DFT results

Formula	Symmetry	System	Method	Remark	Result	expt.
Fe2GeO5(001) surface	Cmcm, no. 63	d_slab = 9.4 Å	PBEsol	-	E_vac − EF 5.7 eV	-
sodium lanthanum chloride (Na3LaCl6)	R-3, no. 148	(11-20) slab, d_slab = 14.0 Å	HLE17	-	valence band maximum below the vacuum level 8.3 eV	-
thallium tungsten bromide (Tl2WBr6)	I4/m, no. 87	-	PBEsol	-	incompressibility 19 GPa	-
intermetallic CaZr4Zn5	P4/mmm, no. 123	-	OFR2	doubtful: it includes the strain energy of another functional's geometry	E_form -0.3 eV per atom	-
β-NaGaO2(010) surface	-	d_slab = 10.8 Å	HSE03	doubtful: it includes the strain energy of another functional's geometry	surface energy per unit area 1.2 J/m²	-
intermetallic BaIrIn4	Pmma, no. 51	Ge replacing In (next to 2 Ir), 1 out of 16	PBEsol	-	electronic density of states near the Fermi level (within about 0.4 eV) 0.309 states/eV per atom	-
KNCO(11-20) surface	R3m, no. 160	d_slab = 6.2 Å	r2SCAN	-	electron affinity 0.9 eV	-
Y2CuZnAs2O2	P-4m2, no. 115	neutral vacant As site, vs. pure elements, 32 atoms/cell	r2SCAN-L	doubtful: it includes the strain energy of another functional's geometry	E_f 1.4 eV	-
intermetallic W4Mo3(110) surface	C2/m, no. 12	d_slab = 4.3 Å	HSEsol	-	electronic density of states near the Fermi level (within about 0.2 eV) 0.726 states/eV per atom	-
cesium lithium titanium fluoride (CsLiTiF6)	P312, no. 149	-	HSE06	-	E_form -3.4 eV per atom	-
Mg4Y3Cu2	C2/m	(001) surface, 7.6 Å film	LDA	doubtful: it includes the strain energy of another functional's geometry	surface energy per unit area 0.9 J/m²	-
intermetallic HfGaAl(100) surface	P4/nmm, no. 129	d_slab = 3.8 Å	r2SCAN	-	E_vac − EF 4.2 eV	-
barium calcium telluride (BaCaTe4)	P4/nbm, no. 125	(100) slab, d_slab = 6.9 Å	N12	-	valence band maximum below the vacuum level 4.7 eV	-
Rb2ZrCl4Br2	I4/m, no. 87	-	HSE06	-	lattice constant a 7.437 Å; lattice parameter c 10.88 Å; crystal density 3.112 g/cm3; avg. NN distance rNN 2.726 Å; Rb–neighbour distance averaged over the 12 closest atoms 3.776 Å	-
Os4Si3Ge	R3, no. 146	-	SevenNet-0 (machine-learned potential)	-	incompressibility 192 GPa	-
intermetallic RhPtNi2	I-4m2, no. 119	-	PBEsol+SOC	-	electronic density of states near the Fermi level (within about 0.2 eV) 1.743 states/eV per atom; maximum spin magnetic moment on a single atom 0.512 μ_B; largest single-atom μ_orb (magnitude) 0.030 μ_B	-
Cr3CAs	Cmcm	-	PBEsol	not the ground state	lattice constant a 2.908 Å; unit-cell parameter b 10.13 Å; lattice parameter c 7.399 Å	-
LuHCl	R-3m	sheet, 3 layers	r2SCAN+D3(BJ)	doubtful	average layer-to-layer distance 8.948 Å	-
monoclinic Ga2S3	Cc	-	LDA	-	E_form -0.8 eV per atom	formation enthalpy = -122.8 kcal/mol, or -1.065 eV/atom (298 K)
CdHgZn6Te3Se5	Cm	-	MACE-MPA-0 (machine-learned potential)	-	E_form -0.5 eV per atom	-
Al2AsSb	R-3m, no. 166	-	PBEsol	-	E_form -0.1 eV per atom	-
intermetallic CaRuNiGa2	I-4m2, no. 119	-	HSE06	-	electronic density of states near the Fermi level (within about 0.2 eV) 0.207 states/eV per atom	-
Rh4Zn2SnSi	P4/mmm	neutral C interstitial, 32-atom cell, from the pure elements	rev-vdW-DF2	doubtful: it includes the strain energy of another functional's geometry	E_f 2.3 eV	-
Ti2NbCN2(110) surface	I4mm, no. 107	d_slab = 8.6 Å	HSE12+SOC	-	theoretical Eg 0.0 eV	-